Crystal	System	Theory	Remark	Result
amorphous GaZnO_x (Ga/Zn = 2/1)	Ga atom (bonded to 4 O; 2.42 Å from the defect) at interstitial H (charge -1; as a hydroxyl; nearest metals Ga at 2.4 Å, Ga at 2.4 Å, Ga at 2.6 Å, Ga at 2.9 Å and Ga at 3.0 Å)	r2SCAN	such values missed their lab check; a learned potential made the glass; metals trap two of the electrons; includes a lasting rearrangement of the glass	⁷¹Ga QCC (C_Q) 14.0 MHz; quadrupolar asymmetry parameter ηQ 0.02
glassy Ga2O3	Ga atom (bonded to 5 O; to 4 O without the defect; 2.39 Å from the defect) at interstitial H (charge -1; as a hydroxyl; nearest metals Ga at 2.4 Å, Ga at 2.5 Å, Ga at 2.8 Å, Ga at 3.0 Å and Ga at 3.0 Å)	HSE06 on r²SCAN geometries	such values missed their lab check; a learned potential made the glass; metals trap two of the electrons; includes a lasting rearrangement of the glass	⁷¹Ga QCC (C_Q) 18.1 MHz
amorphous In-Ga-Zn oxide (In:Ga:Zn = 1:4:1)	Ga atom (bonded to 5 O at 1.84 to 2.18 Å), defect-free, quenched sample 3	HSE06 on r²SCAN geometries	such values missed their lab check; a learned potential made the glass	⁷¹Ga QCC (C_Q) 17.1 MHz
amorphous InGaO_x (In/Ga = 1/5)	Ga atom (bonded to 5 O; 2.52 Å from the defect) at interstitial H (charge +1; as a hydroxyl; nearest metals Ga at 2.3 Å, Ga at 2.5 Å, In at 2.5 Å, Ga at 2.6 Å and Ga at 3.0 Å)	LAK on r²SCAN geometries	such values missed their lab check; a learned potential made the glass; the sign means little, as η is near 1	⁷¹Ga QCC (C_Q) 15.2 MHz
amorphous In-Ga-Zn-O (In:Ga:Zn = 2:3:1)	Ga atom (bonded to 5 O; 3.98 Å from the defect) at an O vacancy (charge +2; the missing O was bonded to 1 In, 1 Ga and 1 Zn; nearest metals Zn at 2.3 Å, In at 2.4 Å, Ga at 2.6 Å, In at 3.0 Å and In at 3.2 Å)	HSE06 on r²SCAN geometries	such values missed their lab check; a learned potential made the glass; includes a lasting rearrangement of the glass	⁷¹Ga QCC (C_Q) 9.5 MHz
amorphous GaZnO_x (Ga/Zn = 5/1)	Ga atom (bonded to 4 O; 2.37 Å from the defect) at two interstitial H from a split H2 (charge 0; as one H on metal and a hydroxyl; the metals nearest to either H are Ga at 1.6 Å, Ga at 2.4 Å, Ga at 2.5 Å, Zn at 2.8 Å and Ga at 3.0 Å)	HSE06 on r²SCAN geometries	such values missed their lab check; a learned potential made the glass	⁷¹Ga QCC (C_Q) 12.4 MHz
amorphous InGaO_x (In/Ga = 2/1)	Ga atom (bonded to 5 O at 1.85 to 2.07 Å), quenched, defect-free, sample ID 5	HSE06 on r²SCAN geometries	such values missed their lab check; a learned potential made the glass	⁷¹Ga QCC (C_Q) 13.9 MHz
amorphous GaZnO_x (Ga/Zn = 1/1)	Ga atom (bonded to 4 O; 2.94 Å from the defect) at an O vacancy (charge +2; the missing O was bonded to 2 Ga and 1 Zn; nearest metals Zn at 2.5 Å, Ga at 2.9 Å, Ga at 2.9 Å, Zn at 2.9 Å and Ga at 3.1 Å)	LAK on r²SCAN geometries	such values missed their lab check; a learned potential made the glass; includes a lasting rearrangement of the glass	⁷¹Ga QCC (C_Q) -33.8 MHz
amorphous InGaO_x (In/Ga = 1/2)	Ga atom (bonded to 6 O; to 5 O without the defect; 2.99 Å from the defect) at an O vacancy (charge 0; the missing O was bonded to 1 In and 2 Ga; nearest metals Ga at 1.6 Å, In at 1.7 Å, Ga at 1.9 Å, Ga at 3.0 Å and Ga at 3.4 Å)	HSE06 on r²SCAN geometries	such values missed their lab check; a learned potential made the glass	⁷¹Ga QCC (C_Q) 20.0 MHz